DFT results

NbBO4 in I-4 by r2SCAN => m*_DOS (electrons) 7.9 m_e, 300 K effective density of conduction-band states NC 5.6e+20 cm⁻³, energy difference between the first and second conduction bands 0.39 eV, mh* 3.0 m_e, valence-band density-of-states effective mass 11 m_e, valence-band effective DOS at 300 K 9.1e+20 cm⁻³